| formula | space group | case | method | valence band maximum below the vacuum level [eV] |
|---|---|---|---|---|
| Sr5Mn2N6 (11-1) | C2/c, No. 15 | outermost layer Sr (out of SrN), subsurface N (out of SrN) and Sr, from the bulk band edges | r2SCAN | 3.0 |